First-principles data

Crystal	Space group	Case	Method	Remark	Mean density of states in a window of roughly ±0.4 eV centred on EF [states/eV per atom]
Al8Cu4Yb	Immm, No. 71	neutral ytterbium on the copper site, calculated in a cell of 26 atoms	PBEsol	doubtful: it relaxed to a cell whose proportions differ from the given one's by over 8%	0.699
PtSn2TiSe8	P1, No. 1	-	r2SCAN+rVV10	-	0.233